At the r2SCAN on HSE06 geometries level, C on O's site in wurtzite ZnO (P63mc) (charge +1, spin 3/2, about C3v symmetry, nucleus: Zn with 4 O at 1.97 Å, 3.24 Å from the atom with the most spin) (remark: this charge is never the stable one) shows a quadrupole coupling eQVzz/h of ⁶⁷Zn of -0.61 MHz and a net spin on the atom (in its Voronoi cell) of -0.001 electrons.